Computed values

DD-PBE0 on HSE06 geometries gives a Si(As)-Si(As) pair in cubic gallium(III) arsenide (charge -1, spin 1/2, about C2v symmetry, nucleus: As with 4 Ga at 2.44 to 2.48 Å, 4.01 Å from the atom with the most spin, mean of 4 alike) (remark: probably depends on the cell's size; the isotropic part lacks core polarization) a ⁷⁵As isotropic hyperfine coupling constant a_iso of 1.91 MHz and a b(⁷⁵As) (anisotropic hf term, A∥ = a + 2b) of 6.37 MHz.